Relaxed structures from a DFT study of Pd on Ta's site at the top of the slip by 1/2[1-11] on (110) in Ta (Im-3m)

They can include metastable forms and reference structures, such as a clean host or a free molecule. Learned potentials proposed many of the starting structures, and made any amorphous part.

A guest at one site (PdTa107), relaxed in r2SCAN with the slip held:
108
Lattice="7.6326 -5.3971 0 1.9081 10.7941 0 -1.4311 0 21.1746" pbc="T T T"
Ta 5.723 -4.046 1.099
Ta 1.91 -1.351 1.097
Ta 4.77 -1.349 1.093
Ta 7.631 -1.348 1.099
Ta 6.679 1.347 1.097
Ta 0.955 1.354 1.089
Ta 3.819 1.35 1.096
Ta 2.862 4.049 1.099
Ta 5.722 4.047 1.096
Ta 8.586 4.046 1.089
Ta 1.91 6.745 1.1
Ta 4.769 6.745 1.094
Ta 3.818 -2.7 3.419
Ta 6.691 -2.702 3.444
Ta 0.002 -0.002 3.433
Ta 2.86 0.009 3.436
Ta 5.728 -0.004 3.447
Ta 1.912 2.708 3.436
Ta 4.768 2.699 3.441
Ta 7.627 2.693 3.436
Ta 0.952 5.399 3.449
Ta 3.811 5.401 3.448
Ta 6.682 5.386 3.437
Ta 2.854 8.098 3.445
Ta 5.707 -4.03 5.728
Ta 1.93 -1.367 5.726
Ta 0.972 1.345 5.731
Ta 8.569 4.054 5.735
Ta 4.772 -1.357 5.764
Ta 7.63 -1.366 5.78
Ta 3.819 1.347 5.765
Ta 6.685 1.349 5.77
Ta 2.853 4.05 5.769
Ta 5.722 4.049 5.766
Ta 1.909 6.765 5.781
Ta 4.768 6.751 5.764
Pd 0.005 0 7.96
Ta 6.701 -2.767 8.121
Ta 3.816 -2.7 8.11
Ta 2.883 -0.001 8.059
Ta 5.715 -0.049 8.125
Ta 1.92 2.7 8.111
Ta 4.77 2.697 8.105
Ta 7.621 2.702 8.112
Ta 0.953 5.399 8.126
Ta 3.824 5.446 8.125
Ta 6.658 5.396 8.061
Ta 2.838 8.161 8.116
Ta 1.401 0.018 10.52
Ta 8.136 5.385 10.521
Ta 5.258 -2.695 10.573
Ta 4.254 0.007 10.578
Ta 7.142 0 10.598
Ta 0.485 2.74 10.607
Ta 3.338 2.703 10.587
Ta 6.205 2.691 10.586
Ta 2.4 5.388 10.598
Ta 5.287 5.394 10.577
Ta 1.425 8.048 10.606
Ta 4.28 8.1 10.57
Ta 3.337 -1.357 12.927
Ta 6.197 -1.351 12.935
Ta -0.485 1.34 12.905
Ta 2.375 1.335 12.911
Ta 5.238 1.349 12.926
Ta 1.433 4.046 12.933
Ta 4.303 4.05 12.924
Ta 7.165 4.061 12.909
Ta 0.476 6.747 12.935
Ta 3.342 6.75 12.933
Ta 6.206 6.753 12.928
Ta 2.393 9.452 12.905
Ta 5.25 -2.7 15.244
Ta 1.43 -0.003 15.242
Ta 4.292 -0.003 15.244
Ta 0.481 2.691 15.242
Ta 3.343 2.696 15.244
Ta 6.198 2.702 15.243
Ta 5.248 5.4 15.243
Ta 8.111 5.401 15.242
Ta 1.428 8.101 15.241
Ta 4.29 8.097 15.244
Ta 7.155 0 15.252
Ta 2.386 5.398 15.252
Ta 3.34 -1.349 17.589
Ta 6.204 -1.349 17.592
Ta -0.473 1.349 17.587
Ta 2.386 1.35 17.588
Ta 5.249 1.35 17.593
Ta 1.431 4.048 17.593
Ta 4.29 4.047 17.589
Ta 7.152 4.047 17.588
Ta 0.476 6.746 17.592
Ta 3.338 6.748 17.591
Ta 6.202 6.747 17.588
Ta 2.384 9.443 17.585
Ta 5.248 -2.701 19.931
Ta 1.429 0 19.926
Ta 4.293 0 19.934
Ta 7.154 0.001 19.93
Ta 0.478 2.698 19.927
Ta 3.341 2.7 19.929
Ta 6.201 2.699 19.928
Ta 2.383 5.397 19.933
Ta 5.25 5.396 19.929
Ta 8.109 5.396 19.926
Ta 1.431 8.098 19.931
Ta 4.294 8.096 19.927

A guest at one site (PdTa107), relaxed in r2SCAN with the slip held:
108
Lattice="7.6326 -5.3971 0 1.9081 10.7941 0 -1.4311 0 21.1746" pbc="T T T"
Ta 5.731 -4.05 1.104
Ta 7.636 -1.351 1.103
Ta 1.904 -1.346 1.105
Ta 4.768 -1.35 1.071
Ta 6.677 1.347 1.098
Ta 0.955 1.351 1.103
Ta 3.81 1.352 1.101
Ta 5.724 4.048 1.098
Ta 8.586 4.044 1.097
Ta 2.864 4.051 1.097
Ta 1.909 6.745 1.099
Ta 4.772 6.749 1.101
Ta 3.821 -2.695 3.443
Ta 6.672 -2.694 3.415
Ta -0.005 -0.008 3.412
Ta 2.869 -0.005 3.414
Ta 5.72 -0.003 3.442
Ta 1.913 2.705 3.414
Ta 4.761 2.695 3.444
Ta 7.636 2.702 3.44
Ta 0.95 5.386 3.447
Ta 3.813 5.394 3.439
Ta 6.688 5.403 3.445
Ta 2.865 8.106 3.447
Ta 5.718 -4.047 5.746
Ta 4.77 -1.349 5.75
Pd 0.954 1.347 5.722
Ta 3.822 1.351 5.743
Ta 7.629 -1.354 5.754
Ta 1.911 -1.345 5.755
Ta 6.668 1.334 5.754
Ta 5.725 4.048 5.758
Ta 8.577 4.032 5.753
Ta 2.872 4.064 5.753
Ta 1.909 6.746 5.754
Ta 4.781 6.761 5.753
Ta 3.815 -2.683 8.086
Ta 6.668 -2.701 8.109
Ta -0.007 -0.017 8.086
Ta 2.872 0.002 8.105
Ta 5.729 -0.016 8.085
Ta 1.914 2.715 8.088
Ta 4.757 2.678 8.091
Ta 7.637 2.709 8.096
Ta 0.951 5.386 8.091
Ta 3.812 5.388 8.097
Ta 6.689 5.414 8.091
Ta 2.867 8.11 8.09
Ta 5.244 -2.7 10.584
Ta 1.427 -0.004 10.562
Ta 4.298 0.003 10.581
Ta 7.153 0.006 10.577
Ta 0.48 2.701 10.565
Ta 3.336 2.693 10.574
Ta 6.205 2.705 10.574
Ta 2.381 5.389 10.58
Ta 5.245 5.397 10.577
Ta 8.112 5.4 10.573
Ta 1.437 8.098 10.58
Ta 4.294 8.091 10.576
Ta 3.341 -1.35 12.927
Ta 6.201 -1.347 12.926
Ta 2.383 1.344 12.926
Ta -0.475 1.353 12.926
Ta 5.245 1.353 12.925
Ta 1.43 4.044 12.925
Ta 7.157 4.045 12.928
Ta 4.29 4.05 12.93
Ta 0.479 6.746 12.929
Ta 3.338 6.745 12.93
Ta 6.203 6.745 12.927
Ta 2.385 9.447 12.925
Ta 5.247 -2.698 15.246
Ta 1.43 -0.001 15.245
Ta 4.293 0 15.246
Ta 7.158 0.001 15.249
Ta 0.478 2.698 15.248
Ta 3.341 2.699 15.246
Ta 5.246 5.397 15.247
Ta 8.108 5.398 15.246
Ta 1.43 8.095 15.249
Ta 4.293 8.097 15.248
Ta 6.202 2.697 15.251
Ta 2.386 5.397 15.251
Ta 6.204 -1.351 17.593
Ta 3.337 -1.349 17.59
Ta -0.479 1.35 17.593
Ta 2.384 1.349 17.59
Ta 5.25 1.348 17.595
Ta 1.435 4.047 17.592
Ta 4.294 4.048 17.59
Ta 7.155 4.048 17.591
Ta 0.478 6.745 17.591
Ta 3.338 6.747 17.595
Ta 6.201 6.747 17.592
Ta 2.382 9.446 17.593
Ta 5.247 -2.697 19.936
Ta 1.431 -0.002 19.935
Ta 4.294 0 19.929
Ta 7.154 -0.001 19.933
Ta 0.479 2.698 19.928
Ta 3.342 2.699 19.932
Ta 6.202 2.698 19.933
Ta 2.385 5.396 19.934
Ta 5.247 5.398 19.932
Ta 8.108 5.397 19.928
Ta 1.431 8.097 19.934
Ta 4.293 8.096 19.929

A guest at one site (PdTa107), relaxed in r2SCAN with the slip held:
108
Lattice="7.6326 -5.3971 0 1.9081 10.7941 0 -1.4311 0 21.1746" pbc="T T T"
Ta 5.718 -4.042 1.079
Ta 1.916 -1.357 1.079
Ta 4.766 -1.355 1.1
Ta 7.628 -1.36 1.103
Ta 3.806 1.342 1.102
Ta 0.96 1.357 1.086
Ta 6.684 1.355 1.098
Ta 2.856 4.043 1.098
Ta 8.581 4.04 1.085
Ta 5.734 4.056 1.104
Ta 1.912 6.757 1.103
Ta 4.774 6.751 1.1
Ta 3.817 -2.699 3.427
Ta 6.676 -2.694 3.43
Pd 0.001 0 3.423
Ta 2.869 -0.003 3.426
Ta 5.712 -0.013 3.432
Ta 1.92 2.717 3.431
Ta 4.77 2.698 3.435
Ta 7.62 2.681 3.432
Ta 0.954 5.397 3.433
Ta 3.828 5.41 3.431
Ta 6.672 5.4 3.429
Ta 2.865 8.091 3.43
Ta 4.77 -1.354 5.739
Ta 7.631 -1.36 5.741
Ta 3.808 1.341 5.74
Ta 0.958 1.352 5.75
Ta 6.683 1.354 5.745
Ta 2.857 4.044 5.744
Ta 8.582 4.045 5.75
Ta 5.732 4.054 5.741
Ta 1.91 6.758 5.741
Ta 4.772 6.751 5.739
Ta 5.713 -4.04 5.755
Ta 1.92 -1.356 5.756
Ta 3.817 -2.7 8.109
Ta 6.681 -2.704 8.088
Ta 0.001 -0.001 8.079
Ta 2.862 -0.009 8.083
Ta 5.727 0 8.093
Ta 1.908 2.688 8.089
Ta 4.77 2.698 8.092
Ta 7.631 2.712 8.089
Ta 0.953 5.398 8.094
Ta 3.813 5.397 8.092
Ta 6.681 5.406 8.083
Ta 2.859 8.1 8.089
Ta 5.251 -2.697 10.578
Ta 1.427 0.002 10.573
Ta 4.29 0.003 10.575
Ta 7.155 0 10.582
Ta 0.477 2.702 10.575
Ta 3.34 2.704 10.579
Ta 6.201 2.692 10.58
Ta 2.386 5.398 10.581
Ta 5.25 5.393 10.575
Ta 8.113 5.395 10.574
Ta 1.43 8.093 10.576
Ta 4.292 8.094 10.579
Ta 3.34 -1.349 12.928
Ta 6.202 -1.35 12.933
Ta -0.475 1.348 12.928
Ta 2.387 1.349 12.928
Ta 5.249 1.349 12.932
Ta 1.431 4.046 12.932
Ta 4.292 4.048 12.929
Ta 7.153 4.048 12.93
Ta 0.477 6.746 12.931
Ta 3.339 6.748 12.93
Ta 6.2 6.746 12.928
Ta 2.385 9.447 12.926
Ta 1.431 0.001 15.248
Ta 7.156 0 15.249
Ta 3.34 2.698 15.248
Ta 5.247 5.398 15.249
Ta 1.429 8.098 15.249
Ta 4.292 8.097 15.246
Ta 5.249 -2.701 15.251
Ta 4.296 -0.001 15.251
Ta 0.479 2.697 15.251
Ta 6.201 2.698 15.251
Ta 2.384 5.396 15.251
Ta 8.108 5.398 15.251
Ta 3.341 -1.35 17.591
Ta 6.202 -1.35 17.596
Ta -0.477 1.348 17.593
Ta 2.387 1.348 17.596
Ta 5.248 1.349 17.595
Ta 1.432 4.046 17.595
Ta 4.291 4.048 17.596
Ta 7.154 4.05 17.594
Ta 0.478 6.746 17.596
Ta 3.338 6.749 17.591
Ta 6.2 6.748 17.597
Ta 2.385 9.444 17.597
Ta 5.25 -2.703 19.942
Ta 1.426 0 19.941
Ta 4.292 -0.001 19.935
Ta 7.155 0.001 19.937
Ta 0.478 2.697 19.938
Ta 3.338 2.699 19.937
Ta 6.201 2.7 19.938
Ta 2.386 5.398 19.935
Ta 5.253 5.396 19.942
Ta 8.11 5.397 19.948
Ta 1.429 8.101 19.942
Ta 4.293 8.095 19.912

A guest at one site (PdTa107), relaxed in r2SCAN with the slip held:
108
Lattice="7.6326 -5.3971 0 1.9081 10.7941 0 -1.4311 0 21.1746" pbc="T T T"
Ta 5.721 -4.045 1.09
Ta 1.913 -1.354 1.089
Ta 4.77 -1.349 1.092
Ta 7.628 -1.345 1.089
Pd 0.954 1.349 1.092
Ta 3.82 1.347 1.088
Ta 6.668 1.338 1.09
Ta 5.724 4.048 1.089
Ta 8.575 4.03 1.089
Ta 2.874 4.065 1.089
Ta 1.908 6.746 1.089
Ta 4.78 6.758 1.091
Ta 3.82 -2.695 3.422
Ta 6.669 -2.692 3.444
Ta -0.003 -0.007 3.43
Ta 2.869 -0.006 3.442
Ta 5.72 -0.003 3.421
Ta 1.912 2.706 3.432
Ta 4.761 2.693 3.417
Ta 7.637 2.704 3.423
Ta 0.95 5.388 3.419
Ta 3.812 5.391 3.423
Ta 6.689 5.403 3.418
Ta 2.866 8.104 3.419
Ta 5.732 -4.05 5.738
Ta 7.635 -1.354 5.739
Ta 1.906 -1.345 5.74
Ta 0.953 1.349 5.73
Ta 6.677 1.349 5.74
Ta 3.809 1.352 5.736
Ta 2.862 4.05 5.742
Ta 5.725 4.048 5.741
Ta 8.588 4.045 5.743
Ta 1.908 6.746 5.741
Ta 4.772 6.746 5.741
Ta 4.77 -1.349 5.763
Ta 3.816 -2.699 8.095
Ta 6.68 -2.699 8.092
Ta 0.003 0 8.095
Ta 2.864 0.001 8.09
Ta 5.723 -0.003 8.096
Ta 1.907 2.7 8.095
Ta 4.769 2.7 8.091
Ta 7.631 2.699 8.094
Ta 0.953 5.399 8.093
Ta 3.817 5.397 8.094
Ta 6.681 5.395 8.091
Ta 2.861 8.095 8.092
Ta 5.247 -2.698 10.58
Ta 1.431 -0.001 10.58
Ta 4.293 -0.001 10.58
Ta 7.158 0 10.581
Ta 0.478 2.697 10.582
Ta 3.342 2.699 10.58
Ta 6.203 2.7 10.582
Ta 2.386 5.396 10.584
Ta 5.245 5.397 10.579
Ta 8.107 5.398 10.583
Ta 1.43 8.095 10.584
Ta 4.292 8.097 10.579
Ta 6.205 -1.351 12.934
Ta 3.338 -1.35 12.929
Ta 2.385 1.349 12.933
Ta 5.25 1.348 12.933
Ta -0.478 1.35 12.936
Ta 1.435 4.047 12.932
Ta 4.294 4.048 12.929
Ta 7.154 4.048 12.931
Ta 0.477 6.744 12.93
Ta 3.336 6.748 12.932
Ta 6.2 6.748 12.933
Ta 2.382 9.447 12.933
Ta 4.294 0 15.249
Ta 4.292 8.097 15.25
Ta 5.246 -2.697 15.256
Ta 1.43 -0.002 15.256
Ta 7.156 0 15.254
Ta 0.478 2.698 15.252
Ta 3.342 2.699 15.253
Ta 6.202 2.698 15.252
Ta 2.386 5.396 15.254
Ta 5.246 5.398 15.253
Ta 8.108 5.397 15.253
Ta 1.431 8.095 15.254
Ta 6.204 -1.352 17.604
Ta 3.339 -1.349 17.575
Ta -0.477 1.349 17.611
Ta 5.244 1.349 17.598
Ta 2.379 1.351 17.603
Ta 1.43 4.047 17.6
Ta 4.292 4.049 17.599
Ta 7.157 4.049 17.601
Ta 0.477 6.746 17.599
Ta 3.342 6.748 17.599
Ta 6.208 6.744 17.603
Ta 2.384 9.447 17.603
Ta 5.236 -2.69 19.915
Ta 1.445 -0.009 19.915
Ta 4.29 -0.003 19.938
Ta 7.15 -0.01 19.94
Ta 0.479 2.702 19.926
Ta 3.329 2.693 19.94
Ta 6.206 2.706 19.933
Ta 2.38 5.391 19.933
Ta 5.258 5.404 19.94
Ta 8.109 5.392 19.925
Ta 1.434 8.106 19.94
Ta 4.297 8.099 19.94

A guest at one site (PdTa107), relaxed in r2SCAN with the slip held:
108
Lattice="7.6326 -5.3971 0 1.9081 10.7941 0 -1.4311 0 21.1746" pbc="T T T"
Ta 5.73 -4.044 1.081
Ta 1.905 -1.354 1.092
Ta 4.781 -1.358 1.102
Ta 7.629 -1.354 1.079
Ta 6.668 1.341 1.078
Ta 0.943 1.359 1.102
Ta 3.82 1.353 1.093
Ta 2.86 4.037 1.077
Ta 5.72 4.041 1.083
Ta 8.595 4.054 1.079
Ta 1.912 6.753 1.083
Ta 4.775 6.758 1.078
Ta 3.814 -2.694 3.419
Ta 6.68 -2.699 3.449
Ta 0.006 0 3.419
Ta 2.862 -0.001 3.412
Ta 5.719 0.001 3.418
Ta 1.91 2.693 3.419
Ta 4.769 2.698 3.42
Ta 7.633 2.698 3.425
Ta 0.952 5.396 3.423
Ta 3.816 5.397 3.424
Ta 6.68 5.398 3.424
Ta 2.862 8.098 3.42
Ta 5.722 -4.048 5.749
Ta 4.772 -1.351 5.741
Ta 7.635 -1.35 5.748
Ta 1.908 -1.347 5.746
Ta 0.953 1.35 5.742
Ta 3.817 1.347 5.746
Ta 6.68 1.347 5.745
Ta 2.863 4.047 5.744
Ta 5.723 4.046 5.745
Ta 8.584 4.05 5.745
Ta 1.909 6.749 5.745
Ta 4.771 6.749 5.744
Ta 3.815 -2.698 8.095
Ta 6.681 -2.7 8.098
Ta -0.001 0.002 8.097
Ta 2.864 0.001 8.096
Ta 5.727 -0.001 8.095
Ta 1.91 2.698 8.097
Ta 4.77 2.695 8.097
Ta 7.632 2.698 8.098
Ta 0.957 5.397 8.095
Ta 3.815 5.397 8.098
Ta 6.674 5.396 8.096
Ta 2.859 8.099 8.097
Ta 5.245 -2.697 10.582
Ta 1.429 -0.001 10.584
Ta 4.294 -0.002 10.584
Ta 7.16 0.001 10.585
Ta 0.479 2.698 10.585
Ta 3.342 2.695 10.583
Ta 6.202 2.699 10.582
Ta 2.387 5.397 10.582
Ta 5.244 5.397 10.585
Ta 8.107 5.398 10.585
Ta 1.431 8.099 10.584
Ta 4.292 8.096 10.583
Ta 3.34 -1.35 12.938
Ta 6.204 -1.349 12.931
Ta 2.386 1.347 12.934
Ta 5.25 1.347 12.935
Ta -0.479 1.351 12.939
Ta 1.431 4.046 12.936
Ta 4.293 4.045 12.936
Ta 7.154 4.05 12.935
Ta 0.479 6.748 12.935
Ta 3.339 6.747 12.937
Ta 6.199 6.747 12.932
Ta 2.384 9.447 12.934
Ta 5.246 -2.698 15.231
Ta 1.431 0.001 15.268
Ta 4.288 0 15.261
Ta 7.154 -0.001 15.256
Ta 0.479 2.694 15.261
Ta 3.339 2.696 15.26
Ta 6.201 2.699 15.255
Ta 2.386 5.397 15.257
Ta 5.249 5.398 15.257
Ta 8.115 5.396 15.262
Ta 1.432 8.096 15.26
Ta 4.291 8.101 15.261
Ta 3.35 -1.359 17.578
Ta 6.196 -1.354 17.599
Ta 5.239 1.343 17.601
Ta -0.488 1.358 17.578
Ta 2.389 1.354 17.589
Ta 1.427 4.036 17.602
Ta 4.289 4.041 17.597
Ta 7.166 4.056 17.603
Ta 0.482 6.753 17.598
Ta 3.342 6.757 17.603
Ta 6.205 6.751 17.601
Ta 2.382 9.441 17.587
Ta 5.247 -2.699 19.927
Pd 1.431 0 19.927
Ta 4.298 -0.003 19.926
Ta 7.146 -0.012 19.926
Ta 0.472 2.705 19.927
Ta 3.351 2.714 19.927
Ta 6.201 2.699 19.927
Ta 2.385 5.397 19.927
Ta 5.257 5.409 19.929
Ta 8.105 5.4 19.929
Ta 1.419 8.08 19.928
Ta 4.298 8.09 19.928
